Computed values

Within HSE, the neutral Si vacancy (V$_\text{Si}$) (site 2 of 5) in Ge$_7$Si$_5$ (Pm, No. 6) (cell size N$_{atoms}$ = 24) is found to have a calculated energy gap between occupied and unoccupied states of 0.000 eV.

ReGe$_5$N$_6$O$_3$ (P1, No. 1) (two widely spaced dopants) was studied in PBE0, where its calculated energy gap between occupied and unoccupied states equals 2.323 eV, its cell spin magnetic moment equals 2 μ_B and its maximum local spin moment equals 0.458 μ_B.

Within r2SCAN-L, As on the N site (As$_\text{N}$) (site 4 of 4) in YSc$_6$N$_7$ (Immm, No. 71) (1 of 14 replaced) is found to have a calculated energy gap between occupied and unoccupied states of 0.000 eV.

O on the F site (O$_\text{F}$) in LuF$_3$ (Pm$\bar{3}$m, No. 221) (1 of 24 replaced) was studied in DD-RSH-CAM, where its calculated energy gap between occupied and unoccupied states equals 9.272 eV, its cell spin magnetic moment equals 1 μ_B and its maximum local spin moment equals 0.768 μ_B.

Pb on the W site (Pb$_\text{W}$) in tungstenite (WS$_2$) (P6$_3$/mmc, No. 194) (1 of 8 replaced) was studied in DFT-LDA (remark: doubtful: the moment doesn't fit the electron count, so bands are partly filled on this k-mesh), where its calculated energy gap between occupied and unoccupied states equals 0.000 eV.

Within DFT-LDA, Hf on the W site (Hf$_\text{W}$) in hexagonal WO$_3$ (P6/mmm, No. 191) (with 11.1% hafnium) is found to have a calculated energy gap between occupied and unoccupied states of 0.000 eV.

Within HSE, Al on the Zn site (Al$_\text{Zn}$) (site 5 of 8) in Zn$_8$SeTe$_7$ (P3m1, No. 156) (1 of 24 replaced) is found to have a calculated energy gap between occupied and unoccupied states of 0.000 eV.

Within r2SCAN+rVV10, Ni on the Cr site (Ni$_\text{Cr}$) in AgCrTiS$_4$ (P2/m, No. 10) (1 of 4 replaced) is found to have a calculated energy gap between occupied and unoccupied states of 0.000 eV.

The neutral Si vacancy (V$_\text{Si}$) (site 1 of 5) in SiGe (Pmm2, No. 25) (cell size N$_{atoms}$ = 64) was studied in HSE (remark: doubtful: a label or description may not fit the structure that was computed), where its calculated energy gap between occupied and unoccupied states equals 0.000 eV.

Within WC, Au on the Cd site (Au$_\text{Cd}$) (site 2 of 2) in Cd$_2$InAl$_3$O$_8$ (Cm, No. 8) (1 of 4 replaced) is found to have a calculated energy gap between occupied and unoccupied states of 0.325 eV.

As on the Se site (As$_\text{Se}$) (8-fold site) in ZrSe$_2$ (P4/nmm, No. 129) (1 of 16 replaced) was studied in r2SCAN+D3(BJ)+SOC, where its calculated energy gap between occupied and unoccupied states equals 0.000 eV.

Within HSE, F on the N site (F$_\text{N}$) in rock-salt InN (with 25% fluorine) is found to have a calculated energy gap between occupied and unoccupied states of 0.000 eV.